DFT results

Task: estimate the r2SCAN result for TiAg2Al5 in I4/mmm.
Answer: density 5.173 g/cm³, mean distance to the nearest neighbour 2.755 Å, lattice constant a 3.934 Å, lattice constant c 16.53 Å and mean distance from the Ag site to its 12 nearest neighbours 2.861 Å

Task: estimate the PBEsol result for ZrB2C in #166.
Answer: volume 9.9 Å³/atom

Q: What does r2SCAN give for NbO in #187?
A: The density is 8.110 g/cm³, the mean distance to the nearest neighbour is 2.291 Å, the lattice constant a is 2.832 Å, the lattice constant c is 3.211 Å and the mean distance from the O site to its 6 nearest neighbours is 2.291 Å.
In the lab, NbO (cubic, Pm-3m) shows a density of 7.3 g/cm³ (theoretical density).

Q: What does r2SCAN give for hexagonal Tb2O3 (+2% (0001) biaxial strain, out-of-plane dimension fixed)?
A: The largest spin moment on one atom is 5.837 μB, the energy relative to the unstrained cell is 12.01 meV/atom and the mean in-plane stress, positive in tension is 7.065 GPa.

Q: What does HSE06 give for AgCa2AlTe4 in #121?
A: The formation energy is -1.00 eV/atom.

Q: What does r2SCAN+rVV10 give for BaSrHf2O6 in #123 (remark: doubtful)?
A: The hole mass (harmonic mean over directions) is 1.235 m_e.

Q: What does PBEsol give for monoclinic NiWO4 (+2% (010) biaxial strain, out-of-plane dimension fixed)?
A: The electron effective mass is 0.84 m_e.

Task: estimate the TPSSh result for MnZn3Te4 in #160 (↑↑↓).
Answer: largest spin moment on one atom 4.324 μB